r2SCAN+rVV10 run on single Zn_ad on clean NiSi(010) (standard Pnma setting, b shorter than a and c) (remark: probably depends on the cell's size; the thin slab distorts; the surface is metastable, as it has a lower form) finished: d(ad–Si), shortest, most stable site = 2.38 Å, height above the topmost atom of the clean surface at the most stable adsorption site = 0.96 Å, Bader charge at the lowest-energy site = 0.25 e, unsigned Hirshfeld spin moment of the adatom in its ground-state adsorption site = 0.00 Bohr magnetons
r2SCAN+rVV10 run on single Re adatom on Cl-terminated Si(111) (one Cl per surface Si atom) finished: d(ad–Si), shortest, most stable site = 2.40 Å, height above the topmost atom of the clean surface at the most stable adsorption site = -1.43 Å, Bader charge at the lowest-energy site = -0.07 e, unsigned Hirshfeld spin moment of the adatom in its ground-state adsorption site = 0.20 Bohr magnetons